## reaction Ru(cymene)(chd)* → Ru(cyclo[C(C(CH3)2)CHCHC(CH3)CHCH])(chd)* + H* on Ru(0001) precovered with 0.6 cymene per nm², 1.59 nm² cell, chd: 1,3-cyclohexadiene, cymene: p-cymene
RPBE//rev-vdW-DF2 results
remark: the reactant is unbound in this method, so this means little
energy barrier for the surface reaction from the adsorbed initial state: 0.44 eV

## reaction cyclo[C(CH3)(O)CHCHCHCH]* → (MeCp)* + O* on Rh(211)
optB88-vdW//rev-vdW-DF2 results
remark: the same calculation in rev-vdW-DF2 missed its lab check
energy barrier for the surface reaction from the adsorbed initial state: 0.42 eV

## elementary step Al(N(CH3)2)(CH3)2* → Al(CH3)2* + N(CH3)2* over γ-TiAl(110) with Al termination
r²SCAN+rVV10//rev-vdW-DF2 results
remark: the same calculation in rev-vdW-DF2 missed its lab check; the slab's lower magnetic state isn't used; further bonds break past the saddle
energy barrier for the surface reaction from the adsorbed initial state: 0.79 eV
transition-state energy referenced to the vapor-phase reactant: -1.20 eV

## the reaction Co(tmeda)Cl* → Co(tmeda)* + Cl* on Co/Si-terminated CoSi(100), tmeda: tetramethylethylenediamine
RPBE//rev-vdW-DF2 results
energy barrier for the surface reaction from the adsorbed initial state: 0.33 eV